Simulation summary

Formula	Space group	Case	Method	Result
BaGe3Te4	Pm	+0.75% isotropic strain within the (100) plane	DFT-r2SCAN	maximum first-shell bond length around barium 3.709 angstrom; relative change in the (100) interplanar spacing -1.075 %
SrZn3Ga intermetallic	I4mm	-	GAM	calculated energy band gap 0.00 eV
Y8Te3 (yttrium telluride)	C2/m	-1% isotropic strain within the (100) plane	DFT-PBEsol	density of electronic states g(E) within roughly 0.4 eV on either side of the Fermi level 1.058 states/eV per atom; total energy per atom referenced to zero strain 1.754 meV/atom; mean in-plane stress (negative in compression) -0.996 GPa
In4PAsSb2	Fmm2	-	DFT-r2SCAN	atomic volume 31.0 Å³ per atom